Calculated properties

Formula	Symmetry	Case	Functional	Remark	Result
melilite-type Sr₂Al₂SiO₇	-	-	r²SCAN	-	volume 13 Å³ per atom
Sc6Ga2C	Fm-3m	-	r²SCAN	the magnetic order is undecided	largest atomic moment 0.09 μB; magnetisation 0.07 T; size of the spin polarisation at Fermi level 25 %; lead of parallel spins over the best other order 2 meV per magnetic atom
monoclinic MnPS₃(001) on monoclinic NiPS₃(001)	-	-	r2SCAN+rVV10	-	work of separation 0.310 J/m²; shortest distance across 3.80 Å; interface dipole -0.0231 eV
TmNi₂RuBe₂	Cmmm	-	LDA	-	formation energy -0.5 eV per atom
ErPt2	Fd-3m	(331) surface	r²SCAN	-	surface energy 1.6 J/m²
NiSb/BeTe(001) interface	-	-	r²SCAN	-	interface energy 0.882 J/m²
fcc Cu(111) on hexagonal WSe₂(0001)	-	-	r2SCAN+rVV10	this method failed a lab check: work of separation	work of separation 0.801 J/m²
cubic TiC(100) on rock-salt MgO(100), fit 2	-	-	r2SCAN+rVV10	this method failed a lab check: work of separation	work of separation 0.526 J/m²